At the r2SCAN meta-GGA level, TiPd<sub>2</sub>Al<sub>3</sub> (P4/mmm, No. 123) shows an electrons per atom (filled shells, Ti 3d) of 3.0, a band centre from the Fermi level (filled shells, Ti 3d) of -1.37 eV, an electrons per atom (filled shells, Pd 4d) of 9.4, a band centre from the Fermi level (filled shells, Pd 4d) of -4.17 eV, an electrons per atom (filled shells, Al 3p) of 2.2 and a band centre from the Fermi level (filled shells, Al 3p) of -3.78 eV.
At the r2SCAN meta-GGA level, Sc<sub>4</sub>Mg<sub>3</sub>Pt (P4/mmm, No. 123) shows an electrons per atom (filled shells, Sc 3d) of 2.0, a band centre from the Fermi level (filled shells, Sc 3d) of -1.31 eV, an electrons per atom (filled shells, Pt 5d) of 9.0 and a band centre from the Fermi level (filled shells, Pt 5d) of -3.74 eV.
At the r2SCAN meta-GGA level, La2GaAl3 (Pmm2) shows an electrons per atom (filled shells, Ga 4p) of 2.4, a band centre from the Fermi level (filled shells, Ga 4p) of -2.02 eV, an electrons per atom (filled shells, Al 3p) of 2.3 and a band centre from the Fermi level (filled shells, Al 3p) of -2.03 eV.
At the r2SCAN meta-GGA level, VNi<sub>12</sub>Ge<sub>3</sub> (P4/mmm, No. 123) shows an electrons per atom (filled shells, V 3d) of 3.9, a band centre from the Fermi level (filled shells, V 3d) of -3.14 eV, an electrons per atom (filled shells, Ni 3d) of 8.9, a band centre from the Fermi level (filled shells, Ni 3d) of -2.28 eV, an electrons per atom (filled shells, Ge 4s) of 1.5 and a band centre from the Fermi level (filled shells, Ge 4s) of -10.06 eV.
At the r2SCAN meta-GGA level, TiRuTe (F-43m, No. 216) shows an electrons per atom (filled shells, Te 5p) of 4.2 and a band centre from the valence band top (filled shells, Te 5p) of -4.62 eV.
At the r2SCAN+rVV10 level, Rb<sub>2</sub>Pb<sub>3</sub>Br<sub>8</sub> (C2/m, No. 12) shows an electrons per atom (filled shells, Rb 4p) of 6.0, a band centre from the valence band top (filled shells, Rb 4p) of -9.39 eV, an electrons per atom (filled shells, Pb 6s) of 2.0, a band centre from the valence band top (filled shells, Pb 6s) of -6.16 eV, an electrons per atom (filled shells, Pb 6p) of 1.4 and an electrons per atom (filled shells, Br 4p) of 5.5.
At the r2SCAN meta-GGA level, Hf<sub>2</sub>CrAl<sub>3</sub> (R-3m, No. 166) shows an electrons per atom (filled shells, Hf 5d) of 3.1, a band centre from the Fermi level (filled shells, Hf 5d) of -2.12 eV, an electrons per atom (filled shells, Cr 3d) of 5.1, a band centre from the Fermi level (filled shells, Cr 3d) of -2.42 eV, an electrons per atom (filled shells, Al 3p) of 2.4 and a band centre from the Fermi level (filled shells, Al 3p) of -3.67 eV.
According to r2SCAN meta-GGA, K<sub>2</sub>BaAcF<sub>8</sub> (I-4m2, No. 119) has an electrons per atom (filled shells, K 3p) of 6.0, a band centre from the Fermi level (filled shells, K 3p) of -8.84 eV, an electrons per atom (filled shells, Ba 5p) of 5.9, a band centre from the Fermi level (filled shells, Ba 5p) of -8.00 eV, an electrons per atom (filled shells, Ac 6d) of 0.8 and a band centre from the Fermi level (filled shells, Ac 6d) of -1.42 eV.